Simulation summary

With transition-state theory on ωB97M-V//r2SCAN+rVV10 (no better than guessing on published processes), we obtain for the initial uptake of tetrakis(tert-butoxo)hafnium with no inhibitor on amorphous WO3 with 4.1 OH per nm² (a model of tungsten's native oxide) versus amorphous HfO2 with 6.7 OH per nm² (precursor at 10 Pa) (remark: r2SCAN+rVV10 missed its lab check on sticking probabilities; first steps on ideal surfaces, not a film's selectivity; one patch of a glass that a learned potential made; this approach missed its lab check on selectivity; uptake on oxidised W may be too high) a decades of uptake selectivity, oxidised W over HfO2, at 150 °C of 0.0, a decades of uptake selectivity, oxidised W over HfO2, at 250 °C of 0.0 and a decades of uptake selectivity, oxidised W over HfO2, at 350 °C of 0.0.